Calculated properties

1. NH₃* + F* -> NH₂* + HF* step on the Al-terminated θ-CuAl₂(001) slab: optB88-vdW//rev-vdW-DF2 (remark: the same calculation in rev-vdW-DF2 missed its lab check) activation energy Ea (reference: reactants adsorbed separately) 1.71 eV
2. ZrCl₃ + SiH₃O dissociation channel of the isolated ZrCl₃(OSiH₃) molecule: B2GP-PLYP-D3(BJ)//ωB97X-D3(BJ) (remark: not checked against measurements) BDE at 0 K 5.85 eV
3. amorphous MoO3 with 4.1 OH per nm² (a model of molybdenum's native oxide), reaction O-H* + Hf(NO3)4 → O-Hf(NO3)3* + HNO3, 1.46 nm² cell, gas at 10 Pa: transition-state theory on r²SCAN+rVV10 (remark: this method missed its lab check on sticking probabilities; one patch of a glass that a learned potential made) Ea(from adsorbed state, 250 °C) in the Arrhenius rate law 0.47 eV, log₁₀ of the Arrhenius prefactor for the surface reaction starting from the adsorbed state, in s⁻¹, at 250 °C 14.1, log10 of the rate constant from the adsorbed state in s⁻¹ at 250 °C 9.6, log10 γ (γ = reaction probability per collision) at 250 °C -0.1
4. aqueous reaction Si(NH₂)₂F-NHSiH₃ + H₃PO₄ + H₃O⁺ (Si–N cleavage, silicon nitride cluster model), with 3 extra water molecules treated explicitly, 1 mol L⁻¹ preassembled etchant, via an associative pathway: PBE0-D3(BJ)/SMD//B3LYP-D4 (remark: this method missed its lab check; probably overstates the barrier, as another protonated group would leave first; ωB97M-V's Si-N barriers are far below those from measured etch rates) overall free-energy barrier ΔG‡ (25 °C, largest climb from the reactants or any earlier minimum) 49.2 kJ mol⁻¹, log10 of the Eyring rate constant per bond (s⁻¹) at 25 °C and 1 M preassociated etchant 4.2
5. amorphous InGaZnO_x (In/Ga/Zn molar ratio 5/1/3), O atom (bonded to 3 In at 2.11 to 2.21 Å), non-defective cell, melt-quench realization 1: LAK on r²SCAN geometries (remark: such values missed their lab check; a learned potential made the glass) ¹⁷O C_Q -3.31 MHz
6. gaseous [Al(OtBu)3]2: PBE0-D3(BJ) shortest center-to-ligand Al-O distance 1.690 Å, maximum centre–ligand Al–O bond distance 1.831 Å, intrinsic atomic orbital partial charge on the central aluminum 1.33 e, Bader charge of the central Al atom 2.55 e, M···M distance (M = central atom) 2.773 Å
7. amorphous HfO2 on amorphous In3GaZn2O8, Zn atom (bonded to 4 O at 1.96 to 2.00 Å and 1 Ag at 2.59 Å; bonded to the added Ag; 2.7 Å into the amorphous In3GaZn2O8 from the interface) at interstitial Ag (charge +1; 0.5 Å into the amorphous In3GaZn2O8 from the interface) in a stack: PBEsol ΔSCF on HSE06 geometries (remark: atoms' shifts narrowly missed their lab check; one small model of the interface; includes a wider rearrangement of the stack; atoms move off their sites) Zn 2p binding energy shift relative to the average inside the defect-free amorphous In₃GaZn₂O₈ 0.34 eV, Zn 2p ΔBE (initial-state part, ref. mean BE inside a-In₃GaZn₂O₈ without the defect) 0.69 eV, screening contribution to the Zn 2p binding-energy shift with respect to the average inside the a-In₃GaZn₂O₈ without the defect -0.35 eV
8. aqueous complexation equilibrium Cu(H₂O)₄⁺ + C₂H₈N₂ = Cu(C₂H₈N₂)(H₂O)⁺ + 3 H₂O, ligand, in any protonation state: ethylenediamine: DLPNO-CCSD(T)/CBS//B3LYP-D4 plus ωB97M-V/SMD solvation with no outer waters (remark: the same calculation in ωB97M-V/SMD missed its lab check; the method's mean absolute error on like measurements is 9.5 log units) binding constant expressed as log10 K at 25 °C 14.5